{"formula": "SiO2/4H-SiC(11-20) system with nitrogen incorporation", "case": "added C atom (bonded to 1 N at 1.56 Å and 3 C at 1.63 to 1.71 Å; 2.3 Å into the 4H-SiC from the interface) at C on Si's site (charge 0; 2.3 Å into the 4H-SiC from the interface) in a stack", "xc": "HSE06", "remark": "one small model of the interface", "intrinsic-atomic-orbital (IAO) charge of C (ground state) [e]": 0.19}